Mn$_4$Pt$_2$CuAg in C222, +1% (001) biaxial strain by HISS -> theoretical electronic band gap 0.00 eV
Co$_2$Pt in P-3m1 by WC -> magnetic moment per atom 1.23 μ_B/atom
scandium arsenide (ScAs) in Pm-3m, lattice fixed to that of ScSb by rSCAN (remark: doubtful) -> Fermi velocity averaged over the Fermi surface 3.034 10⁵ m/s
BaPb$_3$S$_4$ in Cmmm by GGA-PBEsol -> atomic volume 27.2 Å^3/atom